First-principles data

compound; symmetry; system; functional; remark; result; experimental value
HZnOF; #62; sheared by +4.5% between the [100] and [010] axes; PET-OMat-S (machine-learned potential); without LO-TO splitting; highest-frequency Γ mode without LO–TO splitting 3529 cm-1; -
Sr₂YAgTe₄; #10; -; r²SCAN; -; volume per atom 33.3 Å^3/atom; -
ordered GaP₀.₈As₀.₂; #160; keeping the Ga₅P₄Sb lattice; SevenNet-0 (machine-learned potential); -; lowest q = 0 optical phonon frequency ν_opt (minus sign if imaginary) 47.43 cm-1; -
In₄Al₃N₂Sb₅; #160; -; HSE06; -; volume per atom 26.5 Å^3/atom; -
CsPbCO₃F; #187; +1.5% equibiaxial strain in (0001); PBEsol+SOC; -; theoretical lowest direct bandgap 2.787 eV; -
Al₅N₄Sb; #160; -; vdW-DF-cx; -; mean density of states in a window of roughly ±0.2 eV centred on E_F 0.100 states/eV per atom; -
Y₂SbO₂; #139; -; PBEsol; -; "mean density of states in a window of roughly ±0.2 eV centred on E_F 0.131 states/eV per atom; G_H 38.73 GPa; aggregate Young's modulus Y (VRH) 99.97 GPa; c11 152.9 GPa; c12 69.45 GPa; c13 39.34 GPa"; -
NaGaO₂; #166; -; DD-RSH-CAM; -; theoretical lowest direct bandgap 7.185 eV; -
ordered K₀.₅Na₀.₅CsSe; #99; -; PBEsol; -; "lowest photon energy hν with α ≥ 10 μm⁻¹ 2.686 eV; power reflection coefficient at 589 nm 19.50 %; n(589 nm) 2.571; extinction coefficient at 589 nm 0.155; n(193 nm) 1.190; extinction coefficient at 193 nm 1.069"; -
Y₂AsTe; #166; keeping the Y₂PTe lattice; HSE06; -; "mean density of states in a window of roughly ±0.2 eV centred on E_F 0.308 states/eV per atom; average Fermi velocity 7.389 10⁵ m/s"; -
W₃SnS₇Se; #156; -; BEEF-vdW; -; ΔE_f -0.54 eV/atom; -
Cs2PbF6; P-3m1; at 4.5 GPa; r²SCAN; -; volume per atom 17.5 Å^3/atom; -
TaCu₂In; #225; (110)-plane biaxial strain: +3%, cell clamped out of plane; r²SCAN+SOC; -; "mean density of states in a window of roughly ±0.2 eV centred on E_F 0.458 states/eV per atom; average Fermi velocity 3.357 10⁵ m/s"; -
Zr₄C₃O; #221; -; HSE06; doubtful: the cell and its end members may not have kept one structure; ΔH_mix relative to ZrC (Fm3̄m) and ZrO (Fm3̄m) -137.5 meV/atom; -
ordered In₀.₈Al₀.₂As₀.₆Sb₀.₄; #8; -; SevenNet-l3i5+D3(BJ) (machine-learned potential); -; volume per atom 29.7 Å^3/atom; -
ordered Ta₀.₂₅Nb₀.₇₅P; #8; -; PET-OMAD-S (machine-learned potential); -; ΔE_f -1.08 eV/atom; -
hexagonal BN; -; -; r²SCAN+rVV10; -; "cell parameter a 2.502 Å; c lattice constant 6.461 Å; mass per unit volume 2.352 g/cc; ⟨d_NN⟩ 1.445 Å; shortest N nearest-neighbour distance 1.445 Å; maximum first-shell bond length around nitrogen 1.445 Å"; a = 2.5, c = 6.66 Å (hexagonal (h-BN)), density 2.27 g/cm³ (hexagonal, ceramic, sintered)
PtN2; Pa-3; +1.6% biaxial strain in the (001) plane; PBEsol; -; "strain energy per atom 11.85 meV/atom; direction-averaged in-plane stress σ_ip (positive for tension) 12.33 GPa"; -
Hf₂Ti₂O; #123; -; r²SCAN; -; "cell parameter a 4.257 Å; c lattice constant 4.440 Å; mass per unit volume 9.675 g/cc; ⟨d_NN⟩ 2.323 Å; shortest Ti nearest-neighbour distance 2.128 Å; maximum first-shell bond length around titanium 2.128 Å"; -
Li₂TlInI₄; #10; -; GAM; -; "mean electronic dielectric constant ε_∞ 5.050; long-wavelength refractive index n_∞ averaged over polarisation directions 2.247"; -
Hf4PtZn; Cmmm; -; HISS; -; theoretical electronic band gap 0.00 eV; -
Cr₂WRh₉; #164; -; HISS; doubtful: the cell isn't fully relaxed; theoretical electronic band gap 0.00 eV; -
TiNiIn; #194; -; HSE06; -; theoretical electronic band gap 0.00 eV; -
SrVF₆; #166; -1% equibiaxial strain in (112̄0); r²SCANh; -; net magnetic moment μ 0.12 μB/atom; -
CoMoN₂; #186; -; PBEsol; -; ΔE_f -0.24 eV/atom; -
AlIn3Ge2S2; C2; -; HSE06; -; volume per atom 26.3 Å^3/atom; -
VWCN; #156; -; PBEsol; doubtful; "phonon-limited basal-plane resistivity at 300 K 22.41 uOhm cm; e-ph resistivity at 300 K (I ∥ c) 22.12 uOhm cm; EPC constant λ 0.120; mean free path l_e of conduction electrons at 300 K 15.66 nm"; -
AuGaI4; I-4; on the lattice of AgGaI4; GW (G0W0@r²SCAN); -; theoretical lowest direct bandgap 3.463 eV; -
ordered Si₀.₁₂₅Ge₀.₈₇₅; #115; at 8 gigapascals; GFN1-xTB (tight binding); without LO-TO splitting; highest-frequency Γ mode without LO–TO splitting 375 cm-1; -
KCuAgBiCl₆; #146; -; vdW-DF-cx; doubtful: it relaxed to a cell whose proportions differ from the given one's by over 8%; theoretical electronic band gap 2.23 eV; -
O1-NiO2; P-3m1; +3% shear strain between [11-20] and [0001]; HSE06+D3; -; lowest q = 0 optical phonon frequency ν_opt (minus sign if imaginary) 574.4 cm-1; -
zinc-blende CdS; -; +1% equibiaxial strain in (110); r²SCAN; -; "strain energy per atom 1.205 meV/atom; direction-averaged in-plane stress σ_ip (positive for tension) 0.896 GPa"; -